Computed values

clean RuAl(110), surface Ru atom (bonded to 6 Al and 4 Ru, and to N of the adsorbate; 0.2 Å above the adsorbate-free surface's top heavy atom; one of 2 alike) beside intact adsorbed Zr(NMe2)4, coverage 1.00 per nm²
functional: PBEsol ΔSCF on r2SCAN+rVV10 geometries
remark: its lab check passed, but had no case like this
Ru 3d5/2 BE shift from the substrate signal: 0.30 eV